formula; space group; system; method; result
MgGaGe; P-62m; -; r²SCAN; "density 4.85 g/cm³; cohesive energy 2.84 eV/atom; states at Fermi level 0.39 per eV per atom"
Li6Mg5In4Cl20; C2/m; no spin; r2SCAN+rVV10; "density 2.91 g/cm³; cohesive energy 3.48 eV/atom"
La2Os2I; P6_3/mmc; -; r2SCAN+rVV10; "density 9.10 g/cm³; energy above competing phases -40 meV/atom; cohesive energy 6.08 eV/atom; states at Fermi level 1.17 per eV per atom"
NaBCl4; I-42m; -; r²SCAN; "density 2.08 g/cm³; energy above competing phases 13 meV/atom; cohesive energy 3.51 eV/atom"
FeNiP4; P2_1; -; GGA-PBE; "density 4.94 g/cm³; energy above competing phases 20 meV/atom; cohesive energy 4.40 eV/atom"
NbW; Pm-3m; -; r²SCAN; "density 13.68 g/cm³; cohesive energy 7.23 eV/atom; states at Fermi level 0.58 per eV per atom"
Ag3HgVO4; P1; -; r²SCAN; "density 7.67 g/cm³; energy above competing phases -42 meV/atom; cohesive energy 3.97 eV/atom"
Ba3CaP2Br2; Cm; -; r2SCAN+rVV10; "density 4.08 g/cm³; energy above competing phases 26 meV/atom; cohesive energy 4.18 eV/atom"
LiInSn4; P4/mmm; -; r²SCAN; "density 6.28 g/cm³; energy above competing phases 173 meV/atom; cohesive energy 2.81 eV/atom; states at Fermi level 0.37 per eV per atom"
NaAlSi2S6; Cc; -; r²SCAN; "density 2.13 g/cm³; energy above competing phases 8 meV/atom; cohesive energy 4.20 eV/atom"
ordered ThSb0.5As0.5; R-3m; -; GGA-PBEsol; "density 9.57 g/cm³; states at Fermi level 0.54 per eV per atom"
LiMg2HgIn2; Pmma; -; r²SCAN; "density 6.40 g/cm³; energy above competing phases 58 meV/atom; cohesive energy 1.90 eV/atom; states at Fermi level 0.30 per eV per atom"